Computed values

Formula & Space group & System & Method & Remark & Result & experimental value \\
\hline
bcc Ar & - & - & LDA & - & effective mass of electrons 0.50 m0 & Ar (solid, Fm-3m): electron mass = 0.45 m_e (from Wannier series of CH3I impurity, impurity exciton spectra) \\
rhombohedral Co$_{3}$Ni$_{2}$Cu$_{2}$ & R3m, No. 160 & at a pressure of 3 GPa & PBEsol & - & atomic volume 10 Å³ per atom & - \\
tetragonal Ca$_{2}$TaPt$_{4}$Si$_{3}$ & P$\bar{4}$m2, No. 115 & - & r2SCAN & - & density of electronic states g(E) within roughly 0.2 eV on either side of the Fermi level 0.653 states/eV per atom & - \\
anatase TiO2 & I41/amd & -1.5% uniaxial strain along [100], other dimensions held & PBEsol & - & median photon energy hν for optical transitions 5.468 eV; energy difference ΔE with respect to the unstrained lattice 3.368 meV per atom; applied uniaxial stress (σ > 0 for tension) -5.740 GPa & - \\
hexagonal Sc$_{3}$YN$_{2}$ & P6$_{3}$/mmc, No. 194 & under biaxial strain of -2.4% in the (0001) plane & r2SCAN & - & (0001) out-of-plane strain 0.825 % & - \\
tetragonal NbRhNi$_{2}$ & P4/mmm, No. 123 & - & HSE06 & without LO-TO splitting & highest Γ-point phonon frequency 249 cm⁻¹ & - \\
rhombohedral Ge$_{2}$Bi$_{2}$S$_{2}$Te$_{3}$ & R3m, No. 160 & under biaxial strain of -1.6% in the (0001) plane & r2SCAN+rVV10 & - & calculated lowest direct band-gap energy E$_{dir}$ 0.932 eV & - \\
Bi2Si3O9 & P63/m & - & GW (G0W0 from HSE06) & - & calculated lowest direct band-gap energy E$_{dir}$ 6.059 eV & - \\
monoclinic W$_{2}$AlInS$_{8}$ & C2/m, No. 12 & C2/m ordered phase, 100% dissimilar pairs & SevenNet-0 (machine-learned potential) & - & atomic volume 21 Å³ per atom & - \\
tetragonal UWN$_{4}$ & P4/mmm, No. 123 & under biaxial strain of +1% in the (001) plane & SG4 & - & density of electronic states g(E) within roughly 0.2 eV on either side of the Fermi level 0.417 states/eV per atom; energy difference ΔE with respect to the unstrained lattice 4.314 meV per atom; mean in-plane stress (negative in compression) 6.464 GPa & - \\
trigonal NiAg$_{2}$CuIn$_{2}$ & P3m1, No. 156 & - & MACE-MPA-0 (machine-learned potential) & - & elastic stiffness coefficient c$_{44}$ 16.72 GPa; ν (Hill average) 0.419; aggregate compressional wave velocity V$_{P}$ 3.557 km/s; polycrystalline transverse sound velocity 1.325 km/s; Debye temperature Θ$_{D}$ from the average sound velocity 174.3 K & - \\
monoclinic Cd$_{2}$Zn$_{4}$STe$_{2}$Se$_{3}$ & Cm, No. 8 & under biaxial strain of -2% in the (001) plane & Stillinger-Weber (force field) & - & atomic volume 25 Å³ per atom & - \\
monoclinic Na$_{2}$AlNiO$_{4}$ & P2/m, No. 10 & at a pressure of 4 GPa & r2SCAN & not the ground state & net magnetization 0.0 μ_B/atom & - \\
tetragonal USbBi & P4/nmm, No. 129 & - & HISS & - & density of electronic states g(E) within roughly 0.4 eV on either side of the Fermi level 0.285 states/eV per atom; maximum local spin moment 2.050 μ_B & - \\
tetragonal ZrAu$_{4}$ & I4/m, No. 87 & under biaxial strain of +1% in the (001) plane & r2SCAN+SOC & - & density of electronic states g(E) within roughly 0.2 eV on either side of the Fermi level 0.343 states/eV per atom; energy difference ΔE with respect to the unstrained lattice 0.947 meV per atom; mean in-plane stress (negative in compression) 0.878 GPa & - \\
SrAg2SnS4 & I222 & - & r2SCAN & - & enthalpy of formation -0.9 eV/atom & - \\
TlAlPo2 & I4/mcm & - & PBEsol & - & enthalpy of formation -0.2 eV/atom & - \\
Nb5Ir7 & Pmm2 & +1.2% biaxial strain in the (001) plane & PBEsol & - & calculated electronic band gap 0.0 eV & - \\
monoclinic HfTaRu$_{2}$O$_{8}$ & C2/m, No. 12 & - & PBEsol+DMFT & - & maximum dynamically screened moment of a d shell in the paramagnetic state 1.217 μ_B; largest equal-time local magnetic moment of any d shell 1.710 μ_B; mass enhancement factor 2.849 & - \\
hexagonal LiO & P63/mmc & +0.75% uniaxial strain along [1-100] & HSE06 & doubtful & directionally averaged hole effective mass (harmonic mean) 2.630 m0 & - \\
rhombohedral Rb$_{4}$HgP$_{2}$ & R$\bar{3}$m, No. 166 & - & vdW-DF-cx & - & elastic stiffness coefficient c$_{13}$ 10.26 GPa; elastic stiffness coefficient c$_{33}$ 42.62 GPa; elastic stiffness coefficient c$_{44}$ 5.00 GPa; ν (Hill average) 0.343; aggregate compressional wave velocity V$_{P}$ 2.806 km/s; polycrystalline transverse sound velocity 1.370 km/s & - \\
VCrGaC & P63mc & - & PBEsol+DMFT & - & maximum dynamically screened moment of a d shell in the paramagnetic state 0.287 μ_B; largest equal-time local magnetic moment of any d shell 1.937 μ_B; mass enhancement factor 1.256 & - \\
tetragonal VRu$_{8}$ & I4/mmm, No. 139 & - & LDA (VWN) & - & density of electronic states g(E) within roughly 0.2 eV on either side of the Fermi level 1.192 states/eV per atom & - \\
tetragonal Pu$_{3}$Si$_{2}$ & P4/mbm, No. 127 & - & r2SCAN & - & density of electronic states g(E) within roughly 0.2 eV on either side of the Fermi level 1.238 states/eV per atom; spin polarization near E$_{F}$ 78.43 %; maximum local spin moment 5.493 μ_B & - \\
tetragonal VCuCd$_{2}$ & P4/mmm, No. 123 & in the unit cell of VCuGa$_{2}$ & N12 & doubtful: a control may not isolate what it is meant to, or may not be quite as described & elastic stiffness coefficient c$_{44}$ 149.5 GPa & - \\
tetragonal Sn$_{2}$Cd$_{2}$SeTe$_{3}$ & I4/mmm, No. 139 & - & r2SCAN-L & - & density of electronic states g(E) within roughly 0.2 eV on either side of the Fermi level 0.207 states/eV per atom & - \\
trigonal Ba$_{2}$MnO$_{3}$ & P$\bar{3}$m1, No. 164 & at a pressure of 8 GPa & LDA+U & - & maximum local spin moment 4.686 μ_B & - \\
monoclinic benzene (C$_{6}$H$_{6}$) & - & at a pressure of 2 GPa & rMGGAC & - & calculated lowest direct band-gap energy E$_{dir}$ 4.773 eV & - \\
monoclinic Sn$_{3}$HfSSe$_{7}$ & Cm, No. 8 & - & r2SCANh & - & calculated lowest direct band-gap energy E$_{dir}$ 1.148 eV & - \\
FeCo2PtN & P4/mmm & at 3 GPa & HSE06 & - & calculated electronic band gap 0.0 eV & - \\
orthorhombic NbIr$_{2}$Co & Amm2, No. 38 & - & r2SCAN & - & ρ 15.95 g/cm^3; avg. NN distance r$_{NN}$ 2.648 Å; unit-cell parameter a 4.347 Å; b lattice parameter 5.463 Å; lattice parameter c 9.406 Å; average distance from the Nb site to its 12 nearest neighbors 2.715 Å & - \\
Al4SiC4 & P63mc & - & PBEsol & - & enthalpy of formation -0.1 eV/atom & - \\